First-principles data

Fe₃Se₇ (space group No. 15); r2SCAN+rVV10; volume: 17 Å³/atom
Zr₂Fe₂GeSi (space group No. 31); r²SCAN; net magnetic moment: 0.7 μB/atom
Ca15Zn4BeO20 (space group P1); r2SCANh; density: 3.83 g/cm³; energy above competing phases: 98 meV/atom
eta-Zr₄Ru₂N, He in an interstitial position; r²SCAN; change of the cell's net moment with one He atom added: 0.00 μB